scheelite ZrGeO4 by r2SCAN => density 6.02 g/cm³, energy above competing phases -15 meV/atom, cohesive energy 6.29 eV/atom
KZrNTe (P4/nmm, no. 129) by r2SCAN => volume 26.5 Å³/atom
NaLaOTe (P4/nmm) by r²SCAN+rVV10 => volume 23.6 Å³/atom
Ag2InTe3 (Imm2) by r2SCAN => magnetic moment 0.00 μB/atom
V2OsB2 (vanadium osmium boride) (Pmmn, no. 59) by r2SCAN => density 10.44 g/cm³, energy above competing phases 36 meV/atom, cohesive energy 6.63 eV/atom, states at Fermi level 0.51 per eV per atom
NaMgH3 (sodium magnesium hydride) (P6_3/mmc, no. 194) by HSE06 => calculated least direct gap 4.31 eV
ScSiTe3 (R-3, no. 148) by r²SCAN+rVV10 => density 4.96 g/cm³, energy above competing phases -47 meV/atom, cohesive energy 4.11 eV/atom
YSc2CdN (yttrium scandium cadmium nitride) (P4/mmm, no. 123), (2 1 0) surface by r2SCAN => surface energy 1.61 J/m2
YMoO3 (Pnma) by r²SCAN+U => magnetic moment 0.00 μB/atom
LaY2Hf6N9 (lanthanum yttrium hafnium nitride) (P-31m, no. 162) by r2SCAN => density 10.93 g/cm³, energy above competing phases 44 meV/atom, cohesive energy 7.07 eV/atom, states at Fermi level 0.25 per eV per atom
TiCu2Ga7 (I4/mmm) by r2SCAN => magnetic moment 0.00 μB/atom
IrPt4Cu9Ga2 (I4/mmm) by r²SCAN+rVV10 => formation energy -0.21 eV/atom
MgPd3Te4 (magnesium palladium telluride) (P-3m1, no. 164), (10-10) surface, slab: large by RPBE => adsorption energy of H by RPBE 0.21 eV, adsorption energy of CO by RPBE -0.45 eV, adsorption energy of H less that of CO by RPBE 0.66 eV
Na2Sn3ON2 (Cm, no. 8) by r²SCAN+rVV10 => density 4.86 g/cm³, energy above competing phases 176 meV/atom, cohesive energy 3.58 eV/atom
NiAl2O4 (P1) by r²SCAN+U => largest atomic moment 1.67 μB, magnetisation 0.00 T, lead of parallel spins over the best other order -10 meV per magnetic atom
CsCo8Ni12N4 (cesium cobalt nickel nitride) (P4/mmm, no. 123) by r2SCAN (remark: the magnetic order is undecided) => magnetic moment 0.94 μB/atom
gamma-In2Se3 by r²SCAN+rVV10 => formation energy -0.67 eV/atom [lab value: In2Se3 (SOL-A): formation enthalpy = -78 kcal/mol (298 K)]
La5Te4 (lanthanum telluride) (I4/m, no. 87) by r2SCAN => bulk modulus 47 GPa
Si7C7F (P-3m1), (0001) surface by HSE06, as a correction to r²SCAN+rVV10 => ionisation energy by HSE06 8.50 eV, electron affinity by HSE06 6.27 eV
La2YMgO5Cl (Pcca, no. 54) by a learned potential, on slabs that it relaxed and DFT didn't => mean surface energy of the equilibrium shape, from slabs that a learned potential relaxed and DFT didn't 0.56 J/m², share of the equilibrium shape on its main form of face, from slabs that a learned potential relaxed and DFT didn't 65 %, flatness of the equilibrium shape, from slabs that a learned potential relaxed and DFT didn't 3.75, elongation of the equilibrium shape, from slabs that a learned potential relaxed and DFT didn't 1, sphericity of the equilibrium shape, from slabs that a learned potential relaxed and DFT didn't 0.69
Sr2BeSbAs (I4_122, no. 98) by r²SCAN+rVV10 => density 4.65 g/cm³, energy above competing phases 72 meV/atom, cohesive energy 3.69 eV/atom
Ti3VRe2O (titanium vanadium rhenium oxide) (Fd-3m, no. 227), (3 3 1) surface by r2SCAN => surface energy 2.71 J/m2
Sc-Ir-Zn compound ScIrZn (Cmcm, no. 63) by r2SCAN => formation energy -0.76 eV/atom
Cu2NiSiS4 (Fmm2, no. 42) by HSE06 => formation energy -0.63 eV/atom